First-principles data

tetragonal CeCdPa$_{2}$O$_{8}$ (space group No. 119) by r2SCAN with spin–orbit coupling → spin-splitting energy ΔE (VB) 0.00 meV, spin-splitting energy ΔE (CB) 0.00 meV
tetragonal Ca$_{2}$Au$_{3}$ZnSi$_{4}$ (space group No. 115) by r2SCAN → absorption cross section per unit volume of a small sphere in water from 400 to 700 nm 15 μm²/μm³, absorption cross section per unit volume of a small sphere in water from 700 to 1350 nm 8.8 μm²/μm³
cubic K$_{2}$HoNpO$_{6}$ (space group No. 225) by r2SCAN shifted to the HSE06 gap → photon energy at which the direct absorption coefficient reaches 10 μm⁻¹ 3.99 eV, direct absorption coefficient at 589 nm 0.00 per μm, ideal solar cell efficiency for a 0.5 μm thick absorber with direct absorption only 0.2 %
ScHf2Zr3 (space group P-62m) by r2SCAN → reflectivity for light of wavelength 450 nm 57 %, reflectivity for light of wavelength 550 nm 62 %, reflectivity for light of wavelength 633 nm 58 %, reflectivity for light of wavelength 650 nm 56 %
monoclinic C$_{4}$H$_{4}$BrN$_{2}$O$_{3}$Rb (space group No. 14) by r2SCAN+rVV10 → number of 4p electrons per rubidium atom in filled states 6.0, occupied Rb 4p band centre relative to the VBM -8.82 eV, number of 2p electrons per carbon atom in filled states 2.1, occupied C 2p band centre relative to the VBM -6.45 eV, number of 2p electrons per oxygen atom in filled states 4.7, occupied O 2p band centre relative to the VBM -3.59 eV
rhombohedral C$_{20}$H$_{13}$I (space group No. 148) by r2SCAN+rVV10 → mean Bader atomic volume of carbon 10.5 Å³, mean Bader atomic volume of hydrogen 6.8 Å³, mean Bader atomic volume of iodine 42.5 Å³
monoclinic KCeVO$_{5}$ (space group No. 15) by r2SCAN → shortest V–O distance 1.71 Å, shortest Ce–O distance 2.10 Å, shortest K–O distance 2.61 Å
Tl5AsS4 (space group C2/m) by HSE06 → calculated lowest direct bandgap 0.61 eV, calculated E$_{g}$ (with SOC) 0.52 eV, calculated lowest direct bandgap including spin-orbit interaction 0.52 eV